DFT results

| Formula | Symmetry | Case | Method | Remark | Common logarithm of the vacancy content per matrix atom that puts half of the Cl in Cl–vacancy complexes at 100 °C | Common logarithm of the vacancy content per matrix atom that puts half of the Cl in Cl–vacancy complexes at 400 °C | Common logarithm of the vacancy content per matrix atom that puts half of the Cl in Cl–vacancy complexes at 800 °C |
|---|---|---|---|---|---|---|---|
| Ru2Al3 | I4/mmm | Cl trapped at a vacancy of Al, the lowest of the inequivalent Al sites | r2SCAN+rVV10 on rescaled r2SCAN geometries | not checked against measurements | -63.9 | -35.7 | -22.6 |
| IrAl | Pm-3m | one Cl atom captured by the Ir monovacancy | PBEsol on rescaled r2SCAN geometries | not checked against measurements; the real crystal is probably full of vacancies, unlike this ideal one; the small cell strains the interstitial, raising its energy | -62.8 | -35.3 | -22.5 |
| TiAl3 | I4/mmm | one Cl atom captured by the Ti monovacancy | DFT (r2SCAN) | not checked against measurements | -45.7 | -25.8 | -16.6 |
| PtAl2 | Fm-3m | one Cl atom captured by the Pt monovacancy | r2SCAN+rVV10 on rescaled r2SCAN geometries | not checked against measurements; a lower, broken-up form of the interstitial isn't counted | -54.7 | -30.1 | -18.6 |
| CoAl | Pm-3m | Cl trapped at a vacancy of Co | r2SCAN+rVV10 on rescaled r2SCAN geometries | not checked against measurements; run without spin, though r2SCAN would give the crystal moments; the small cell strains the interstitial, raising its energy | -55.1 | -31.0 | -19.9 |
| ScAl | Pm-3m | one Cl atom captured by the Sc monovacancy | DFT (r2SCAN) | not checked against measurements | -16.3 | -9.7 | -6.6 |
| Pt | Fm-3m | Cl bound to a monovacancy | RPBE on rescaled r2SCAN geometries | not checked against measurements; run without spin, though r2SCAN would give the crystal moments; the small cell strains the interstitial, raising its energy | -42.4 | -24.2 | -15.7 |
| W | Im-3m | Cl bound to a monovacancy | PBEsol on rescaled r2SCAN geometries | not checked against measurements | -100.7 | -56.3 | -35.7 |
| Al3Sc | Pm-3m | Cl trapped at a vacancy of Sc | r2SCAN+rVV10 on rescaled r2SCAN geometries | not checked against measurements | -35.0 | -19.2 | -11.9 |
| Mo3Al | Pm-3n | Cl trapped at a vacancy of Mo | DFT (r2SCAN) | not checked against measurements | -80.9 | -45.4 | -29.0 |